First-principles data

Calculations on Al5W [P6322] with DFT-PBEsol (remark: not checked against measurements) yield a spin-summed Fermi surface area of 12.4 Å⁻², a mean Fermi velocity v_F of 7.76 ×10⁵ m/s and a g(E_F), electronic density of states per atom at the Fermi level of 0.161 states/(eV atom).